Calculated properties

cubic Li3 O3 Sb1 (I-43m, No. 217) by r2SCAN + SOC → VB split-off energy 0.036 eV, spin-orbit-induced spin splitting in the valence band 0.00 meV, conduction-band split-off energy 0.15 eV, conduction-band spin splitting 0.00 meV
hexagonal Mg2 Ni3 P1 (P63/mmc, No. 194) by r²SCAN → Ni 3d projected DOS at the Fermi level (states/eV per Ni atom) 0.76, P 3p projected DOS at the Fermi level (states/eV per P atom) 0.55
triclinic Cl6 H1 K1 Pd1 (P-1, No. 2) by r2SCAN+rVV10 → magnitude of e²qQ/h at the H site 0.036 MHz, frequency of the uppermost H NQR line 0.030 MHz
rhombohedral Co1 F6 Zn1 (R-3, No. 148) by r2SCAN+U → DOS effective mass md* of the conduction band 15 m₀, effective conduction band density of states (300 K) 1.4e+21 per cm³, energy of the next same-spin conduction band above the lowest conduction band 0.20 eV, mh 14 m₀, density-of-states mass md* for holes 21 m₀, hole effective density of states (Nv) at 300 K 2.4e+21 per cm³
monoclinic Bi1 F3 N1 (C2/c, No. 15) by r2SCAN shifted to the HSE06 gap → refractive index extrapolated to infinite wavelength 1.64, electronic dielectric constant 2.67, RI at 589 nm 1.66, long-wavelength birefringence 0.093, birefringence Δn at 589 nm 0.097, Abbe number (νd) 44
cubic Cr4 Mo1 Nb1 (F-43m, No. 216) by r²SCAN → mean atomic volume 13.3 A^3/atom
LuBr2Cl (C2/m) by HSE06 → calculated smallest valence-to-conduction band separation at the same k-point 5.27 eV, calculated SOC-corrected band gap 5.17 eV
tetragonal F5 O1 Rb2 Tl1 Zr1 (I4mm, No. 107) by HSE06 → calculated band gap 5.24 eV
K2Ti4O9 (C2/m) by r²SCAN → second-order elastic constant C11 74.3 GPa, second-order elastic constant C12 48.0 GPa, second-order elastic constant C13 54.2 GPa, second-order elastic constant C22 223 GPa, second-order elastic constant C23 64.2 GPa, second-order elastic constant C33 154 GPa
tetragonal Co2 Ga2 Y1 (P4/nmm, No. 129) by r²SCAN → Y 4d PDOS per atom integrated over occupied states 2.0, Y 4d-band center vs. EF (occupied states) -2.61 eV, Co 3d PDOS per atom integrated over occupied states 8.0, Co 3d-band center vs. EF (occupied states) -1.55 eV, Ga 4s PDOS per atom integrated over occupied states 1.2, Ga 4s-band center vs. EF (occupied states) -6.84 eV
orthorhombic Al5 La1 Zn2 (Immm, No. 71) by r²SCAN → magnitude of e²qQ/h at the Zn site 2.05 MHz, frequency of the uppermost Zn NQR line 0.591 MHz
cubic Ni2 Pd1 Sn1 (Fm-3m, No. 225) by r²SCAN → Sn 5p PDOS per atom integrated over occupied states 3.0, Sn 5p-band center vs. EF (occupied states) -4.23 eV